Simulation summary

amorphous InGaZnO<sub>4</sub> generated with a cooling rate of 3 K/ps, Ga atom (neighbours O at 1.78, 1.81, 1.86 and 2.00 Å; nearest metal Ga at 2.76 Å; 3.74 Å from the defect) at an O vacancy (charge +2; the missing O was bonded to 2 In, 1 Ga and 1 Zn; nearest metals Zn at 2.0 Å, In at 2.4 Å, Ga at 2.6 Å, In at 2.8 Å and Zn at 3.2 Å)
functional: LAK ΔSCF on r²SCAN geometries
remark: not checked against measurements; a learned potential made the glass; without the cell's charged background, about 0.2 eV higher per unit of positive charge
core-level Ga 2p binding-energy shift (relative to its element's mean in the defect-free film): 0.37 eV